Formula & Case & Theory & Remark & Initial-state O 1s binding-energy shift (relative to its element's mean in the defect-free film) [eV] & Initial-state O 1s binding-energy shift (relative to the same atom without the defect) [eV] \\
\hline
InGaZnO4 (amorphous, quench rate = 3 K/ps) & O atom (bonded to 1 In and 2 Zn; 3.59 Å from the defect) at an O vacancy holding one H (charge +1; as H on metal; the missing O was bonded to 1 In, 1 Ga and 2 Zn; nearest metals Zn at 1.8 Å, In at 2.2 Å, Zn at 2.3 Å, Zn at 3.0 Å and Ga at 3.1 Å) & r²SCAN & not checked against measurements; a learned potential made the glass; without the cell's charged background, about 0.2 eV higher per unit of positive charge; with the core hole its sign may differ & -0.18 & 0.08 \\